Simulation summary

TiPdPb [I-4c2, tetragonal] / DFT-r2SCAN / ρ_calc 10.02 g/cc / E_compound − E_competing phases 100 meV/atom / crystal binding energy relative to isolated atoms 4.15 eV atom⁻¹ / electronic density of states at the Fermi level N(EF) 0.41 per eV per atom
Li3Ti4O8 [Pmm2, orthorhombic] / DFT-r2SCAN / ρ_calc 4.10 g/cc / E_compound − E_competing phases 18 meV/atom / crystal binding energy relative to isolated atoms 6.04 eV atom⁻¹ / electronic density of states at the Fermi level N(EF) 0.20 per eV per atom
tetragonal Ruddlesden–Popper La4Ni3O10 / DFT-r2SCAN / ρ_calc 7.23 g/cc / E_compound − E_competing phases 10 meV/atom / crystal binding energy relative to isolated atoms 6.10 eV atom⁻¹ / electronic density of states at the Fermi level N(EF) 0.09 per eV per atom; vs experimental value: La4Ni3O10 (Fmmm): density 7.16 g/cm³ (powder, 298 K, from literature cell parameters, X-ray density)
ScNb2B6 [P6/mmm, hexagonal] / DFT-r2SCAN / ρ_calc 5.83 g/cc / E_compound − E_competing phases 1 meV/atom / crystal binding energy relative to isolated atoms 6.88 eV atom⁻¹ / electronic density of states at the Fermi level N(EF) 0.22 per eV per atom
ZnSn2Cl6 [P1] / DFT-r2SCAN / ρ_calc 3.14 g/cc / E_compound − E_competing phases 39 meV/atom / crystal binding energy relative to isolated atoms 2.94 eV atom⁻¹
defect-spinel Al2S3 / r2SCANh / ρ_calc 2.69 g/cc; vs experimental value: Al2S3 (γ, ordered-vacancy wurtzite type, trigonal): density 2.36 g/cm³
Bi2FeScO6 [P2_1, monoclinic] / DFT-r2SCAN / ρ_calc 7.80 g/cc / E_compound − E_competing phases 39 meV/atom / crystal binding energy relative to isolated atoms 5.02 eV atom⁻¹
tetragonal TaRu / DFT-r2SCAN / ρ_calc 14.89 g/cc / E_compound − E_competing phases 76 meV/atom / crystal binding energy relative to isolated atoms 7.48 eV atom⁻¹ / electronic density of states at the Fermi level N(EF) 0.92 per eV per atom; vs experimental value: density 14.83 g/cm³ (L1_0)
AsTeSe4 [C2/m] / r2SCAN+rVV10 / ρ_calc 5.73 g/cc / E_compound − E_competing phases 70 meV/atom / crystal binding energy relative to isolated atoms 2.72 eV atom⁻¹ / electronic density of states at the Fermi level N(EF) 0.45 per eV per atom
AlB2-type HfB2 [P6/mmm] / DFT-r2SCAN / ρ_calc 11.20 g/cc / E_compound − E_competing phases -273 meV/atom / crystal binding energy relative to isolated atoms 7.34 eV atom⁻¹ / electronic density of states at the Fermi level N(EF) 0.09 per eV per atom; vs experimental value: density 11.19 g/cm³, cohesive energy 494 kcal/mol (derived from formation enthalpy at 298 K)
Ba3Mg2As2F4 [I4/mmm, tetragonal] / DFT-r2SCAN / ρ_calc 4.65 g/cc / E_compound − E_competing phases 1 meV/atom / crystal binding energy relative to isolated atoms 4.54 eV atom⁻¹
TiTaBi2 [P4mm] / r2SCAN+D4 / ρ_calc 10.89 g/cc / E_compound − E_competing phases 59 meV/atom / electronic density of states at the Fermi level N(EF) 0.31 per eV per atom
SbTeI [Pnma, orthorhombic] / r2SCAN+D4 / ρ_calc 5.76 g/cc / E_compound − E_competing phases -24 meV/atom; vs experimental value: density 5.96 g/cm³ (298 K, X-ray)
CsSn2I5 [C2/m, monoclinic] / r2SCAN+rVV10 / ρ_calc 4.64 g/cc / E_compound − E_competing phases 42 meV/atom / crystal binding energy relative to isolated atoms 2.67 eV atom⁻¹
InSb / r2SCAN+rVV10 / ρ_calc 5.67 g/cc / E_compound − E_competing phases -183 meV/atom / crystal binding energy relative to isolated atoms 2.92 eV atom⁻¹; vs experimental value: density 5780 kg/m³, or 5.78 g/cm³ (zincblende, 298 K), cohesive energy 128.5 kcal/mol
U2Fe2C3 [C2/m, monoclinic] / DFT-r2SCAN / ρ_calc 11.76 g/cc / E_compound − E_competing phases 74 meV/atom / crystal binding energy relative to isolated atoms 6.27 eV atom⁻¹ / electronic density of states at the Fermi level N(EF) 0.24 per eV per atom
ordered Hf0.5Ti0.5O2 [Pnc2, orthorhombic] / DFT-r2SCAN / ρ_calc 7.13 g/cc / crystal binding energy relative to isolated atoms 7.27 eV atom⁻¹; vs experimental value: Hf0.5Ti0.5O2 (Pbcn): density 7.21 g/cm³
Mg2Zn2GaAsSe4 [R3m] / DFT-r2SCAN / ρ_calc 4.41 g/cc / crystal binding energy relative to isolated atoms 3.21 eV atom⁻¹
ordered Hf0.5Zr0.5OsSb [P-4m2, tetragonal] / DFT-r2SCAN / ρ_calc 11.69 g/cc / crystal binding energy relative to isolated atoms 6.01 eV atom⁻¹ / electronic density of states at the Fermi level N(EF) 1.203 per eV per atom
Y2C electride / r2SCAN+D4 / ρ_calc 4.57 g/cc / E_compound − E_competing phases -63 meV/atom / electronic density of states at the Fermi level N(EF) 0.41 per eV per atom
Cs4Pd [Cmcm] / r2SCAN+rVV10 / ρ_calc 2.73 g/cc / E_compound − E_competing phases 36 meV/atom / crystal binding energy relative to isolated atoms 1.48 eV atom⁻¹ / electronic density of states at the Fermi level N(EF) 0.66 per eV per atom
Ba5Pd4S [Immm] / DFT-r2SCAN / ρ_calc 6.00 g/cc / E_compound − E_competing phases 33 meV/atom / crystal binding energy relative to isolated atoms 3.88 eV atom⁻¹ / electronic density of states at the Fermi level N(EF) 0.12 per eV per atom
LiZr2Rh2CuSn2 [R3m, rhombohedral] / r2SCAN+rVV10 / ρ_calc 8.72 g/cc / E_compound − E_competing phases 32 meV/atom / crystal binding energy relative to isolated atoms 5.25 eV atom⁻¹
AgPbZrVO6 [R3m, rhombohedral] / DFT-r2SCAN / ρ_calc 7.19 g/cc / E_compound − E_competing phases 153 meV/atom / crystal binding energy relative to isolated atoms 5.52 eV atom⁻¹